DFT results

Cu2AsSeS2 (#36) was studied in DFT-r2SCAN, where its nearest neighbours (Cu–S) equals 2.26 Å, its nearest neighbours (As–S) equals 2.31 Å and its nearest neighbours (As–Se) equals 2.38 Å.
Al4Mo3Hf2 (#69) was studied in DFT-r2SCAN, where its absorption of a small sphere in water (400 to 700 nm) equals 11 μm²/μm³ and its absorption of a small sphere in water (700 to 1350 nm) equals 4.2 μm²/μm³.
Within DFT-r2SCAN, CaZrNi2As2 (P63/mmc) is found to have a bulk modulus of 109 GPa.
Within DFT-HSE06, C12H28Cs2MgN12O22 (P-1) is found to have a calculated least direct gap of 6.08 eV and a calculated band gap with spin-orbit coupling of 6.06 eV.